Computed values

crystal & space group & case & functional & remark & result & measured \\
\hline
Sn$_4$CuCo$_2$(10$\bar{1}$1) & R$\bar{3}$m & film thickness 10.5 Å & HSE03 & - & electron work function 4.4 eV & - \\
HfS2Br2 & C2/m & sheet, 1 layer & HSE06+D3 & - & mean distance to the closest neighbouring atom 2.408 Å; vertical distance between the top and bottom atoms 3.941 Å; unit cell dimension a 6.714 Å; lattice parameter b 11.95 Å & - \\
PtBa$_2$As$_2$ & C2/m & - & r²SCAN & - & DOS near E$_F$ (about ±0.4 eV) 0.418 states/eV per atom & - \\
AlNiHf & P$\bar{6}$2m & - & PBEsol & - & formation energy -0.7 eV/atom & - \\
UKCsBr$_6$ & F$\bar{4}$3m & - & MACE-MPA-0 (machine-learned potential) & - & average volume per atom 41 Å³/atom & - \\
Hf2Si & I4/mcm & Co substituting for Hf, 1 in 16 & r²SCAN & - & energy of substitution 2.5 eV & - \\
Ta2NbMoB4 & Amm2 & - & r²SCAN+SOC & - & DOS near E$_F$ (about ±0.4 eV) 0.301 states/eV per atom & - \\
Cu$_2$AuLa & Cmcm & - & PBEsol & - & average volume per atom 19 Å³/atom & - \\
InNb$_8$(100) & I4/mmm & film thickness 19.7 Å & HSEsol & - & electron work function 3.9 eV & - \\
RhCrAs(10$\bar{1}$0) & P$\bar{6}$2m & film thickness 5.5 Å & MACE-MPA-0 (machine-learned potential) & not the ground state & E$_{surf}$ 1.2 J/m2 & - \\
TaMoSi & Pnma & (100) surface, 6.8 Å film & r²SCAN & - & E$_{surf}$ 3.1 J/m2 & - \\
Zn$_2$MgP$_2$ & P$\bar{3}$m1 & - & WC & - & reciprocal of the direction-averaged inverse hole effective mass 0.266 m₀ & - \\
Al$_5$CoSc$_3$ & Amm2 & Co$_{\mathrm{i}}^{0}$ center, 36-atom host supercell, chemical potentials taken from the elemental phases & HSE06 & doubtful: it includes the strain energy of another functional's geometry & formation enthalpy 1.0 eV & - \\
Co$_4$RuSi$_5$ & Cmmm & - & MS-B86bl & - & DOS near E$_F$ (about ±0.4 eV) 0.358 states/eV per atom; spin polarisation near the Fermi level -7.67 %; largest local magnetic moment (spin contribution) 0.908 Bohr magnetons & - \\
NdSF & P4/nmm & (001) surface, 6.8 Å film & SevenNet-l3i5 (machine-learned potential) & - & E$_{surf}$ 0.5 J/m2 & - \\
Cu$_4$Au$_5$Mg & P4/mmm & - & PBEsol & - & DOS near E$_F$ (about ±0.2 eV) 0.311 states/eV per atom; elastic constant C$_{11}$ 143.8 GPa; elastic constant C$_{12}$ 150.9 GPa; elastic constant C$_{13}$ 137.7 GPa; elastic constant C$_{33}$ 168.7 GPa; elastic constant C$_{44}$ 66.40 GPa & - \\
magnesium methanide & Fm$\bar{3}$m & Pd$_{\mathrm{Mg}}$ center, 3.85% Pd-doped & PBEsol+SOC & doubtful: the moment doesn't fit the electron count, so bands are partly filled on this k-mesh & total magnetic moment per cell 1.322 Bohr magnetons; largest local magnetic moment (spin contribution) 0.239 Bohr magnetons; maximum on-site orbital magnetic moment (absolute value) 0.055 Bohr magnetons & - \\
YbCsI$_3$(001) & Pnma & film thickness 8.3 Å & HSE06 & 4f levels left out & calculated bandgap energy 4.8 eV & - \\
Fe$_4$YbGe$_2$(100) & P4$_2$/mnm & film thickness 3.5 Å & HSE03 & - & calculated bandgap energy 0.0 eV & - \\
Zn$_2$NiRh & Fm$\bar{3}$m & V$_{\mathrm{Zn}}^{0}$ center, supercell size: 32 atoms & PBEsol & - & DOS near E$_F$ (about ±0.4 eV) 0.596 states/eV per atom & - \\
CuBa$_2$P$_2$O$_8$(001) & C2/m & film thickness 6.6 Å & PBEsol & not the ground state & net spin moment 0.1 μ_B/atom & - \\
Fe2GaSi & P4/mmm & neutral N interstitial, 32-atom cell, from the pure elements & PBEsol & - & formation enthalpy 0.7 eV & - \\
Al$_4$Cu$_3$Mn(110) & P4/mmm & film thickness 8.2 Å & r²SCAN & - & mean distance to the closest neighbouring atom 2.546 Å; geometric slab thickness excluding atomic radii 6.440 Å; separation of the closest pair of atoms 2.510 Å & - \\
silver indium disulfide & R3m & - & HSE06 & - & calculated largest energy gap near the Fermi level 1.551 eV; calculated HOMO-LUMO energy gap ΔE$_{HL}$ 1.551 eV & AgInS2 (phase not stated): band gap = 1.9 eV \\
B2PSb & R3m & (11-20) surface, 6.9 Å film & PBEsol & - & calculated direct gap E$_g$,dir 0.520 eV & - \\
PtRhMo$_2$ & P4/mmm & Mo$_{\mathrm{Pt}}^{0}$ center, 32-atom host supercell, chemical potentials taken from the elemental phases & rev-vdW-DF2 & doubtful: it includes the strain energy of another functional's geometry & formation enthalpy 1.3 eV & - \\
ScWN3 & P21/m & - & PBEsol & doubtful & reciprocal of the direction-averaged inverse hole effective mass 2.067 m₀ & - \\
Pd$_3$Ni$_2$Ir & Amm2 & - & r²SCAN & - & mean interatomic distance between palladium and its 12 nearest neighbouring atoms 2.702 Å & - \\
ordered Sn$_{0.2}$Ge$_{0.6}$Si$_{0.2}$ & R3m & - & OFR2 & - & DOS near E$_F$ (about ±0.4 eV) 0.053 states/eV per atom & - \\
diplatinum silicide & P31m & Nb$_{\mathrm{Pt}}$ center (11-fold site), sublattice concentration 1/18 & PET-MAD-S 1.6 (machine-learned potential) & - & energy of substitution 0.1 eV & - \\
Y$_5$CN$_4$ & R$\bar{3}$m & - & HISS & - & calculated bandgap energy 0.0 eV & - \\
Zr$_2$HfN(100) & Cmc2$_1$ & film thickness 6.4 Å & PBEsol & - & calculated bandgap energy 0.0 eV & - \\